Simulation summary

Compound, Symmetry, System, Theory, Remark, Result
VMo3Ru4 intermetallic, "P-6m2, hexagonal", -, MACE-MPA-0 (machine-learned potential), without LO-TO splitting, highest optical phonon frequency at Γ 176 cm⁻¹
ZnAlAsS, "R3m, rhombohedral", "under biaxial strain of -3.6% in the (0001) plane, other dimensions fixed", LC-ωPBE, -, calculated E_g (direct) 7.130 eV